Computed values

## HfTaB$_{4}$ (space group P6/mmm)
PBE results
cell volume per atom: 9.6 Å³ per atom